DFT results

When a free-standing [100] NW (diameter 0.94 nm) of OsSi (osmium monosilicide) [No. 221] (16 atoms/cell, cell formula Os8Si8, 300 K, I ∥ wire axis) is calculated with PBEsol on rescaled r²SCAN geometries (remark: not checked against measurements; functionals differ widely on its moments; its moments gain little, and may vanish with more k-points), the ballistic conductance (Fermi level shifted by -0.2 eV) is 8.82 G₀, the ballistic conductance (Fermi level shifted by -0.1 eV) is 8.82 G₀, the ballistic conductance (Fermi level shifted by +0.1 eV) is 9.29 G₀ and the ballistic conductance (Fermi level shifted by +0.2 eV) is 9.22 G₀. We ran r2SCAN on a free-standing [10-10] NW (diameter 0.46 nm) of IrAl3 [No. 194] (8 atoms/cell, cell formula Al6Ir2, 300 K, I ∥ wire axis) (remark: not checked against measurements; partly reconstructed from the ideal cut; magnetic here, unlike the bulk, perhaps spuriously; very sensitive to the Fermi level) and found that its ballistic conductance is 1.11 G₀, its ballistic conductance per cross-sectional area is 0.523 ×10¹⁵ S/m², its ratio to the bulk's ballistic conductance per area is 2.23, its ratio to the bulk's conductivity (at the same constant relaxation time) is 3.20 and its share of the ballistic conductance in the majority spin channel is 54 %. When a free-standing [2-1-10] NW (diameter 0.56 nm) of Al3Cu2 [No. 164] (7 atoms/cell, cell formula Al4Cu3, 300 K, I ∥ wire axis) is calculated with RPBE on rescaled r²SCAN geometries (remark: not checked against measurements), the ballistic conductance is 2.79 G₀, the ballistic conductance per cross-sectional area is 0.840 ×10¹⁵ S/m², the ratio to the bulk's ballistic conductance per area is 1.38 and the ratio to the bulk's conductivity (at the same constant relaxation time) is 1.38. We ran PBEsol on rescaled r²SCAN geometries on a free-standing 0.48 nm diameter [110] nanowire of Al3Zr [I4/mmm] (D023 structure, 6 atoms per repeat, as Al4Zr2, 300 K, current along the wire) (remark: not checked against measurements) and found that its ballistic conductance (Fermi level shifted by -0.2 eV) is 1.98 G₀, its ballistic conductance (Fermi level shifted by -0.1 eV) is 1.60 G₀, its ballistic conductance (Fermi level shifted by +0.1 eV) is 2.24 G₀ and its ballistic conductance (Fermi level shifted by +0.2 eV) is 2.45 G₀.